Calculated properties

Compound, Space group, System, Functional, Formation energy [eV]
orthorhombic Y2TiO5, "Pnma, no. 62", "neutral Y vacancy (VY), under yttrium-rich conditions", r²SCAN, 14.03
orthorhombic Ba2Ga3Ge, "Fmmm, no. 69", "neutral Ga vacancy (VGa), under gallium-rich conditions", r²SCAN+rVV10, 2.02
trigonal K3BiAs6Se12, "P-3, no. 147", "neutral As vacancy (VAs), under arsenic-rich conditions", r²SCAN+rVV10, 1.53
monoclinic Ag2AuBr6, "P21/c, no. 14", "neutral Br vacancy (VBr), under bromine-rich conditions", r²SCAN+rVV10, 0.77
trigonal Bi4SiTe7, "P-3m1, no. 164", "neutral Si vacancy (VSi), under silicon-rich conditions", r²SCAN+rVV10, -0.30
monoclinic lanthanum oxyorthosilicate (La2SiO5), "P21/c, no. 14", "neutral La vacancy (VLa), under lanthanum-rich conditions", r²SCAN, 12.87
tetragonal Cu3NbTe4, "I-42m, no. 121", "neutral Cu vacancy (VCu), under copper-rich conditions", r²SCAN, 0.30
rhombohedral dibarium nitride (Ba2N), "R-3m, no. 166", "neutral N vacancy (VN), under nitrogen-rich conditions", r²SCAN, 2.31